Calculated properties

LAK on r2SCAN geometries run on amorphous InGaZnO4 cooled from the melt at 3 K/ps, O atom (bonded to 2 In, 1 Ga and 1 Zn at 1.83 to 2.26 Å), quenched sample no. 2, free of defects (remark: such values missed their lab check; a learned potential made the glass) finished: quadrupole coupling C_Q of ¹⁷O = 3.68 MHz
rev-vdW-DF2 run on reaction MoOCl4(g) + 2 SiH4(g) → Mo(s) + 2 SiCl2(g) + 4 H2(g) + 1/2 O2(g) (remark: this method missed its lab check, putting depositions too far uphill) finished: electronic reaction energy = 2.82 eV, reaction free energy with each gas at 1 bar (200 °C) = 0.39 eV, reaction free energy with each gas at 1 bar (300 °C) = -0.07 eV, reaction free energy with each gas at 1 bar (400 °C) = -0.54 eV
rev-vdW-DF2//r2SCAN+rVV10 run on otherwise clean AlN(10-10) surface, reaction NH3(g) + H* → NH2* + H2(g) (exchange with a surface group; the molecule's H atom bonds to the surface group's H atom, and the rest of the molecule stays on the surface) at a surface Al atom, lateral cell area of 1.23 nm² (remark: not checked against measurements; a higher saddle may lie on the way; the barrier may be largely the molecule's release from another site; the saddle covers only a later part of the step; the saddle may be that of another motion) finished: activation barrier (from the adsorbed state) = 1.01 eV, transition-state energy (relative to the separated reactants) = -0.94 eV, reverse barrier (from the adsorbed products) = 0.04 eV, overall barrier (largest rise from any state to a later one, desorption included) = 1.19 eV
dielectric-dependent range-separated hybrid r2SCAN run on Bi on Mo's site in free-standing monolayer 2H-MoS2 (remark: a charge is only barely stable) finished: highest stable charge = 1 e, lowest stable charge = -2 e
rev-vdW-DF2 with HSE06 band edges run on alpha-AlF3, F-site S (S_F), using elemental reference phases for the atomic chemical potentials (remark: not checked against measurements) finished: formation energy with Fermi level in mid gap = 6.85 eV, most stable charge with Fermi level in mid gap = 0.00 e
r2SCAN-D4//ωB97X-D3(BJ) run on gas-phase dissociation Ru(chd)(CO)2 → Ru(CO)2 + chd, chd: 1,3-cyclohexadiene (remark: not checked against measurements) finished: bond dissociation energy at 0 K = 2.82 eV
transition-state theory with Eckart tunneling on ωB97M-V//ωB97X-D3(BJ) run on gas-phase reaction Hf(MeCp)2(CH3)2 + Si(NH2)4 → Hf(NHSi(NH2)3)(MeCp)(CH3)2 + MeCpH, second reactant: a molecular model of an amino group; surface modeled: silicon nitride; MeCpH: 1-methylcyclopentadiene (remark: not checked against measurements; another of the model's groups binds in the highest saddle, which may lie too low) finished: log10 of the reaction probability per collision (100 °C, high-pressure limit) = -19.7, log10 of the reaction probability per collision (200 °C, high-pressure limit) = -17.1, log10 of the reaction probability per collision (300 °C, high-pressure limit) = -15.4, log10 of the reaction probability per collision (400 °C, high-pressure limit) = -14.1
PBE0-D3(BJ) run on gas-phase reaction AsH2Et → AsH + C2H6 finished: magnitude of the transition state's imaginary frequency = 208 cm-1, As-H distance in the transition state (breaking bond) = 1.659 Å, As-C distance in the transition state (breaking bond) = 2.362 Å, C-H distance in the transition state (forming bond) = 1.264 Å
r2SCAN + spin-orbit coupling run on IrTe2 (space group C2), r2SCAN-relaxed structure, b < a < c (remark: without dispersion, so weakly bound layers or chains may lie too far apart) finished: mean Fermi velocity = 5.11 ×10⁵ m/s
RPBE//rev-vdW-DF2 run on the reaction Ni(Cp)* → Ni(cyclo[CCHCHCHCH])* + H* on Al/Ni-terminated NiAl(110) finished: activation barrier from the adsorbed reactant = 2.05 eV
transition-state theory on r2SCAN+rVV10 run on pristine Pt(111), MoO2Cl2 adsorbed on a full inhibitor layer of trimethoxy(propyl)silane (bound by Si(nPr)(OMe)3 → SiC6H15O3* + ½ H2; 1.8 per nm²), lateral cell area 1.67 nm², under 10 Pa of gas (remark: not checked against measurements; with estimated vibrations) finished: log10 of the equilibrium fractional coverage by the intact molecule, ignoring reactions (400 °C) = -9.0
ωB97X-D3(BJ) run on gaseous AsO⁺, singlet, cation of: arsenic monoxide finished: Hirshfeld charge on the As atom = 1.11 e, Hirshfeld charge on the O atom = -0.11 e
transition-state theory on r2SCAN+rVV10 run on clean (100) surface of TiN, reaction [C4H10O3P]* + Ru(dmbd)(CO)3 → [C4H10O3P]Ru(dmbd)(CO)2* + CO (Ru(dmbd)(CO)3 = tricarbonyl(2,3-dimethylbutadiene)ruthenium) at a full inhibitor layer of butylphosphonic acid (bound by BuPO3H2 → PC4H10O3* + ½ H2; 5.6 per nm²), lateral cell area 1.78 nm², under 10 Pa of gas (remark: not checked against measurements; from a constrained structure, not a true saddle; the final products' energy is unknown; with estimated vibrations) finished: log10 of the net rate per site in s⁻¹, ignoring competing reactions (150 °C) = -85.7, log10 of the net rate per site in s⁻¹, ignoring competing reactions (250 °C) = -70.0, log10 of the net rate per site in s⁻¹, ignoring competing reactions (350 °C) = -59.3
PBEsol + Landauer transport run on N at the (21-31) twin boundary in hcp Ru, interstitial, 3.21 solute atoms per nm² (remark: the same calculation in r2SCAN missed its lab check on pure metals' clean boundaries; may not be converged) finished: specific resistance added to the clean boundary's = 0.174 fΩ m², specific resistance = 0.941 fΩ m², mean electron reflection probability = 58.6 %, Landauer conductance per area = 0.6230 ×10¹⁵ S/m²
transition-state theory on optB88-vdW//r2SCAN+rVV10 run on amorphous Al2O3 with 7.2 OH per nm², reaction [C2H5O]* + HfCl4 → Cl* + [C2H5O]HfCl3 at a full inhibitor layer of ethanol (bound by EtOH + OH* → C2H5O* + H2O; 5.4 per nm²), less one molecule per cell,, 1.11 nm² cell, gas at 10 Pa (remark: not checked against measurements; from a constrained structure, not a true saddle; one patch of a glass that a learned potential made; the products lie above the transition state; the slab has a lower form; with estimated vibrations) finished: log10 of the net rate per site in s⁻¹, ignoring competing reactions (150 °C) = -2.6, log10 of the net rate per site in s⁻¹, ignoring competing reactions (250 °C) = 1.6, log10 of the net rate per site in s⁻¹, ignoring competing reactions (350 °C) = 2.8
PBE0-D3(BJ)//ωB97X-D3(BJ) run on gas-phase ion-pair formation e⁻ + AlH3(SMe2) → AlH3⁻ + Me2S⁺ + e⁻ (remark: not checked against measurements) finished: thermochemical threshold energy at 0 K = 8.92 eV
transition-state theory on optB88-vdW//r2SCAN+rVV10 run on bare Cu(111), reaction HfCp(NMe2)3 → Hf(C5H5)(NMe2)2* + NMe2* (HfCp(NMe2)3 = (cyclopentadienyl)tris(dimethylamido)hafnium) at a full inhibitor layer of iodoethane (bound by EtI → C2H5* + I*; 2.7 per nm²), 1.48 nm² cell, gas at 10 Pa (remark: not checked against measurements; a structure isn't fully relaxed; from a constrained structure, not a true saddle; the final products' energy is unknown; the inhibitors move aside, over an unknown barrier; with estimated vibrations) finished: log10 of the net rate per site in s⁻¹, ignoring competing reactions (150 °C) = -18.9, log10 of the net rate per site in s⁻¹, ignoring competing reactions (250 °C) = -16.3, log10 of the net rate per site in s⁻¹, ignoring competing reactions (350 °C) = -14.6
scalar-relativistic PBE0 run on free pair of neutral zinc and iodine atoms, pair energy minus the sum of the isolated-atom energies, lowest state found (remark: not checked against measurements) finished: interaction energy (0.7 Å apart) = 751.9 eV, interaction energy (0.8 Å apart) = 456.8 eV, interaction energy (0.9 Å apart) = 277.6 eV, interaction energy (1 Å apart) = 170.6 eV, interaction energy (1.1 Å apart) = 107.1 eV, interaction energy (1.2 Å apart) = 68.67 eV
CCSD(T)//PBE0-D3(BJ) run on gas-phase reaction Zr(NHMe)4 → Zr(NHMe)3 + NHMe (remark: not checked against measurements) finished: bond dissociation enthalpy at 298 K = 382.7 kJ/mol
r2SCAN on r2SCAN+rVV10 geometries run on (101)-oriented α-cristobalite SiO2 with a single-silanol surface concentration of 4.9 × 10¹⁴ cm⁻², adsorbed product of the step O-Hf(C5H5)(NMe2)2* → O-Hf(C5H5)(NMeCH2)* + HNMe2 (earlier: HfCp(NMe2)3 binds at O-H and loses NMe2 as HNMe2), adsorbed at a surface density of 0.61 × 10¹⁴ per cm² (remark: the product may have lower forms) finished: shift of the vacuum level by the adsorbate (relative to the adsorbate-free surface) = -0.16 eV
r2SCAN+rVV10 run on slab model of the monoclinic Hf0.5Zr0.5O2 (110) surface (P21/c, free-standing, 8 cation layers), hafnium planes alternating with zirconium planes, each surface having 1 oxygen atom(s) per 38 Å² cell replaced with 2 fluorine atoms apiece (remark: not checked against measurements) finished: effective coordination number in cation layer 7 (counted from the face with the higher vacuum level) = 6.8, effective coordination number in cation layer 8 (counted from the face with the higher vacuum level) = 5.8
hybrid DFT (HSE06) run on an N dangling bond (backed by three Ga) with O in place of the N near the interface of Si3N4 on the polar faces of GaN, 1.0 Å into the GaN from interface 2, the N face, (000-1), of GaN against Si3N4 (remark: one site in one model; not checked against measurements) finished: passivation reaction energy (negative if exothermic) exchanging atoms with O2 molecules and N2 molecules (Fermi level at mid-gap of GaN) = -4.07 eV
HSE06 on r2SCAN geometries run on amorphous In-Ga-Zn-O (In:Ga:Zn = 2:2:1), Ga atom (bonded to 5 O; 2.84 Å from the defect) at interstitial H (charge -1; as a hydroxyl; nearest metals Zn at 2.3 Å, Zn at 2.4 Å, Ga at 2.7 Å, Zn at 2.7 Å and Ga at 2.7 Å) (remark: such values missed their lab check; a learned potential made the glass; the structure isn't a minimum in HSE06; metals trap two of the electrons, and in HSE06 such forms are almost never as stable as charge +1) finished: quadrupole coupling C_Q of ⁷¹Ga = 11.6 MHz
HSE06 on r2SCAN geometries run on amorphous In-Ga-Zn-O (In:Ga:Zn = 1:4:1), O atom (bonded to 1 In and 2 Ga at 1.85 to 2.22 Å), quenched sample no. 1, free of defects (remark: such values missed their lab check; a learned potential made the glass) finished: quadrupole coupling C_Q of ¹⁷O = 5.04 MHz